Computed values

BaPb3 [R-3m] | SevenNet-l3i5 (machine-learned potential) | volume 35.1 Å³ per atom